Calculated properties

indium phosphide / r2SCAN / bulk modulus B 67 GPa [experiment: bulk modulus 71 GPa (cubic)]
ThMn12-type titanium beryllide / PBE+D3 / bulk modulus B 138 GPa [experiment: bulk modulus 123 GPa]